DFT results

cubic Cu (copper) in Fm-3m, (111) cleavage through a layer of substitutional Mn on Cu sites, Mn areal density 6.03 nm⁻², i.e. 1 per 3 in-plane primitive cells, uncharged cell, interlayer spacing 2.06 Å at the cut / r²SCAN / traction (at a rigid opening of 2.2 Å): 4.00 GPa
rhombohedral ZnInGaO<sub>4</sub> (indium gallium zinc oxide) in R3m, Pt on the Ga site, ordered model, q = -1, Pt relaxed off-site, without phonon–carrier scattering, n<sub>def</sub> = 1×10²⁰ cm⁻³, isotropic average / HSE06 (partly with r2SCAN force constants) + T-matrix and Boltzmann transport (remark: the same calculation in r2SCAN missed its lab check on dopants that give free carriers; the defect's scattering is probably a little low; the real, disordered material conducts heat much less well) / lattice thermal conductivity at 200 K: 27.1 W/(m K) / lattice thermal conductivity at 400 K: 13.2 W/(m K) / lattice thermal conductivity at 600 K: 8.91 W/(m K)